First-principles data

K4BaBr6 (Cmcm)
functional: r2SCAN+rVV10
formation energy per atom: -2.1 eV/atom

Li5Pt2H9 (I4/mcm)
functional: DFT-r2SCAN
formation energy per atom: -0.5 eV/atom

Ca4DyO(BO3)3 (Cm)
functional: DFT-r2SCAN
formation energy per atom: -3.2 eV/atom

CuCrF5 (C2/c)
functional: r2SCAN+U
formation energy per atom: -2.5 eV/atom